Simulation summary

Q: What does LDA give for the (001) surface plane of monoclinic TlBeBr3 (C2/m, #12) (10.8 Å thick)?
A: The ionization energy is 6.6 eV.

Q: What does HSE give for the (11-20) surface plane of rhombohedral ordered In0.5Ga0.5O (R-3m, #166) (4.5 Å thick)?
A: The ionization energy is 4.4 eV.